Ti₂AuAs₃ (P4̄m2); GGA-PBEsol; elastic tensor component C33 203.2 GPa; elastic tensor component C44 16.38 GPa; Poisson's ratio (Hill) 0.359
MoTaN₂ (Pmm2); MACE-MPA-0 (machine-learned potential); softest optical mode frequency at q = 0 (negative if unstable) 143.5 cm^-1
Co₃V (Pm3̄m); HSEsol (remark: without LO-TO splitting); highest phonon wavenumber at q = 0 (without LO–TO splitting) 334 cm^-1
Ag2CuGeS4 (I-4); HSE; calculated bandgap 0.00 eV
PbS2 (Pnnm), on the lattice of PbSe2; HSE; ⟨d_NN⟩ 2.437 Å; d_avg (S site to first-shell neighbours) 2.090 Å
W3Ge (Pm-3n); GGA-PBEsol; calculated bandgap 0.00 eV
SnCdPb₂Te₄ (P4mm), biaxial ε_∥ = -0.8%, (110) plane; r²SCAN; calculated bandgap 0.00 eV
BiPtBaO₆ (P312), -1% [112̄0] uniaxial strain; GGA-PBEsol; volume per atom 16.2 A^3/atom
CaTaIr2Al (I-4m2), on the lattice of CaZrIr2Al; WC; DOS within ~0.2 eV of E_F 0.652 states/eV per atom
GaAlLi₂Se₄ (I4̄); GGA-PBEsol; m_e* 0.26 m0
InAu₂PdSb (P3m1); HSE; volume per atom 20.8 A^3/atom
Al₂In₂PSb₂As (C2), constrained to the Ga₂Al₂PSb₂As lattice; HSE; calculated direct gap E_g,dir 1.921 eV